BaS2Y [R3m, #160] was studied in r2SCAN+rVV10, where its permittivity at 633 nm (ε1) equals -0.24 and its permittivity at 633 nm (ε2) equals 1.6.